r2SCAN+U run on monoclinic ZnFe2P2O8 in C2/c finished: ΔEf = -2.1 eV/atom
r2SCAN shifted to the HSE06 gap run on orthorhombic Zn2SiO5 in Imm2 finished: E_onset (direct absorption, α = 1/μm) = 4.51 eV, theoretical excess of the optical onset over the energy gap = 0.13 eV, E_onset (direct absorption, α = 10/μm) = 6.32 eV, α_dir(589 nm) = 0.00 per μm, ideal solar conversion efficiency of a 0.5 micron thick PV cell without phonon-assisted absorption = 0.0 %
r2SCAN run on monoclinic Sn4IrNi2 in C2/m finished: interband ε2 at 0.5 eV = 53, interband ε2 at 0.75 eV = 30, interband ε2 at 1 eV = 24, interband ε2 at 1.25 eV = 21, interband ε2 at 1.5 eV = 19, interband ε2 at 2 eV = 20
r2SCAN+rVV10 run on monoclinic SnN2H6F4 in P2_1/c finished: H 1s PDOS per atom integrated over occupied states = 0.4, occupied H 1s band center relative to the valence band maximum = -4.84 eV, F 2p PDOS per atom integrated over occupied states = 5.7, occupied F 2p band center relative to the valence band maximum = -1.19 eV
r2SCAN run on Mn3FeIr12 in P4/mmm finished: ΔEf = -0.2 eV/atom
r2SCAN run on U3Si2 in P4/mbm finished: ΔEf = -0.3 eV/atom [expt.: formation enthalpy = -40.8 kcal/mol (298 K)]
r2SCAN+rVV10 run on triclinic C16H11ClN2O4 in P-1 finished: ΔEf = -0.2 eV/atom
r2SCAN run on Lu2CoGa3 in P-3m1 (remark: metallic, and in good metals electrons carry most of the heat) finished: B/G = 1.51, longitudinal sound velocity vL = 4.35 km s⁻¹, transverse sound velocity = 2.58 km s⁻¹, average speed of sound = 2.85 km s⁻¹, θ_Debye = 324 K, lower limit of lattice thermal conductivity = 0.77 W m-1 K-1
r2SCAN+U run on triclinic Co12Sr18O35 in P1 finished: effective density of states in the valence band at 300 K = 1.5e+20 cm⁻³, separation of the two highest valence bands in the VBM spin channel = 0.26 eV, energy offset to the valence-band maximum of the other spin channel = 0.11 eV
r2SCAN+rVV10 run on rhombohedral Pb2PoS in R-3m finished: ΔEf = -0.5 eV/atom
r2SCAN run on tetragonal SnAu2Ca5 in I4/mcm finished: interband ε2 at 0.5 eV = 88, interband ε2 at 0.75 eV = 43, interband ε2 at 1 eV = 21, interband ε2 at 1.25 eV = 12, interband ε2 at 1.5 eV = 12, interband ε2 at 2 eV = 15
r2SCAN run on tetragonal Al2Pd5Pu in I4/mmm finished: electric field gradient (EFG) Vzz at aluminum nuclei = -0.48 ×10²¹ V/m², quadrupole asymmetry parameter for aluminum = 0.01, magnitude of e²qQ/h at the Al site = 1.69 MHz, frequency of the uppermost Al NQR line = 0.507 MHz
r2SCAN run on Sr2SnN2 in Cmce finished: position of the reflectivity dip = 750 nm, reflectance at the dip = 19 %
r2SCAN run on AuScS2 in R-3m finished: average Bader charge of Au = 0.19 e, average Bader charge of Sc = 1.88 e, average Bader charge of S = -1.04 e
r2SCAN run on orthorhombic Mn2La3Ge7 in Cmmm finished: density of states at the Fermi level = 0.60 per eV per atom
r2SCAN with spin–orbit coupling run on monoclinic Hf2ZnNaF11 in C2/m finished: spin-orbit-induced spin splitting in the valence band = 0.00 meV, valence-band spin-splitting coefficient α = 0.00 eV Å, spin splitting of the conduction band = 0.00 meV, k-linear conduction-band spin-splitting coefficient = 0.00 eV Å
r2SCAN+rVV10 run on Tl2In2SnCl6 in C2/m finished: Sn 5s PDOS per atom integrated over occupied states = 1.9, occupied Sn 5s band center relative to the valence band maximum = -4.96 eV, Sn 5p PDOS per atom integrated over occupied states = 1.3, Cl 3p PDOS per atom integrated over occupied states = 5.4, occupied Cl 3p band center relative to the valence band maximum = -3.04 eV
r2SCAN run on Ba2Au3In4Sn in P-4m2 finished: real part of the dielectric function at 633 nm = -6.8, ε″(633 nm) = 16
r2SCAN run on rhombohedral Ru3Sc3Pa in R3m finished: average Bader charge of Pa = 0.82 e, average Bader charge of Sc = 1.47 e, average Bader charge of Ru = -1.74 e
r2SCAN+rVV10 run on cubic Ir4InTe8 in F-43m finished: density of states at the Fermi level = 0.83 per eV per atom
r2SCAN run on rhombohedral GaAu2Sr in R-3m finished: mean atomic volume = 24 Å^3/atom
r2SCAN run on orthorhombic ZnCa2O3 in Cmc2_1 finished: band-gap shift per unit pressure = 17.5 meV/GPa, theoretical derivative of the band gap with respect to ln V = -1.74 eV, theoretical aV (lowest direct gap) = -4.44 eV, bulk modulus of elasticity = 99.6 GPa
r2SCAN+U run on monoclinic VHf2Ba3O9 in C2/m finished: magnitude of e²qQ/h at the V site = 5.29 MHz, frequency of the uppermost V NQR line = 1.13 MHz
HSE06 run on tetragonal Ti2Sr2BaO7 in I4/mmm finished: theoretical Eg (direct) = 3.54 eV, theoretical band gap in the presence of spin-orbit coupling = 3.35 eV
r2SCAN run on orthorhombic NbO2F in P2_12_12_1 finished: hole effective mass along [100] = 3.9 m_0, c-axis hole effective mass = 5.9 m_0, mh* along b = 16 m_0
r2SCAN run on tetragonal Ru2LaSi2 in I4/mmm finished: average Bader volume of La = 20.5 Å³, average Bader volume of Ru = 19.4 Å³, average Bader volume of Si = 15.0 Å³
r2SCAN run on wurtz-stannite SnMnAg2S4 finished: hole effective mass along [100] = 1.0 m_0, mh* along b = 2.6 m_0, c-axis hole effective mass = 3.7 m_0
r2SCAN+rVV10 run on hexagonal NpHCl2 in P6_3/mmc finished: hole effective mass mh* in the (001) plane = 9.4 m_0
r2SCAN run on tetragonal Ca4SiSb in P4/mmm finished: average Bader charge of Ca = 1.32 e, average Bader charge of Si = -2.92 e, average Bader charge of Sb = -2.36 e
r2SCAN run on K2HfSi3O9 in P63/m finished: shortest Si–O distance = 1.60 Å, shortest Hf–O distance = 2.07 Å, shortest K–O distance = 2.81 Å
r2SCAN run on tetragonal In7AgLa2 in P4mm finished: ħω_p (intraband, unscreened) = 3.19 eV, lowest principal unscreened plasma frequency = 1.75 eV, position of the lowest plasmon resonance = 11.38 eV, plasmonic quality factor −ε1/ε2 at 633 nm = 0.18, solar energy absorption of an opaque layer = 35 %, luminous transmittance of a 10 nm thick film = 17 %
r2SCAN+rVV10 run on monoclinic CeLiCsTe3 in P2_1/m finished: occupied Te 5s band center relative to the valence band maximum = -9.70 eV, Te 5p PDOS per atom integrated over occupied states = 4.7, occupied Te 5p band center relative to the valence band maximum = -1.18 eV